Calculated properties

Crystal; Symmetry; System; Method; Remark; Result
LaZnSbO; P4/nmm; -; r2SCAN+rVV10; -; "rigidity modulus 29 GPa; Young's modulus 76 GPa"
Sr3Zn2Bi4; C2/m, No. 12; -; r2SCAN+rVV10; -; "rigidity modulus 20 GPa; Young's modulus 52 GPa"
LiCdCl3; Pnma, No. 62; -; HSE06; -; theoretical band gap 4.6 eV
Sr4BiO7; P2_1, No. 4; (10-3) facet; r2SCAN; -; E_vac − E_VBM 4.3 eV
Ca6Al2O; C2/m; -; r2SCAN; "without scattering by electrons or spins; metallic, and in good metals electrons carry most of the heat; the lattice part leaves out scattering by electrons, so may be too high"; "κ_lat along the a axis at 300 K from the phonon Boltzmann equation in r2SCAN 1.92 W/mK; lattice contribution to the thermal conductivity along b at 300 K (Boltzmann transport, r2SCAN meta-GGA) 1.52 W/mK; lattice contribution to the c-axis thermal conductivity at 300 K from Boltzmann transport theory at the r2SCAN level 1.56 W/mK; directionally averaged lattice thermal conductivity κl at 300 K for a monoisotopic composition (Peierls–Boltzmann equation, r2SCAN) 1.74 W/mK; largest eigenvalue of κ_lat (r2SCAN, phonon BTE, T = 300 K) 2.10 W/mK"
ZnIn2SnP4; I-42m, No. 121; temperature: 300, grain: 20; Boltzmann equation in PET-MAD, on a structure that the potential relaxed and DFT didn't; -; "fractional contribution of the wave-like channel to κph at T = 300 K from the BTE using a machine-learning potential (MLP) 0.14 %; four-phonon scattering fraction for heat-carrying phonons at 300 K (BTE, MLIP) 20.4 %; κ-weighted median phonon MFP (MLIP, BTE, 300 K) 393.0 nm; κL along a at 300 K (MLIP, BTE) 37.75 W/mK; κL along b at 300 K (BTE, MLIP) 37.75 W/mK; lattice thermal conductivity along the c axis at 300 K (BTE, MLIP) 37.86 W/mK"
VMo3; Fm-3m; (210) surface; r2SCAN; -; surface energy γ 3.4 J/m²
Zr6P2O; C2/m; -; r2SCAN; -; "rigidity modulus 74 GPa; Young's modulus 190 GPa"